Simulation summary

[r²SCAN] InP (F-43m) with Y on 6.25% of the In sites (1.2×10²¹ cm⁻³), periodic array of neutral dopants, at the undoped r2SCAN+rVV10 lattice, no spin-orbit coupling (remark: not checked against measurements): centroid of the Y d resonance in the conduction band with respect to the VBM = 2.59 eV, minimum energy E_min of the Y d-derived band in the CB (vs. VBM) = 2.25 eV, upper limit of the conduction-band Y d level above the valence band maximum (VBM) = 3.06 eV, fractional occupation of the Y d level in the conduction band = 0.0 %, Y-projected weight of the Y d resonance in the conduction band = 35 %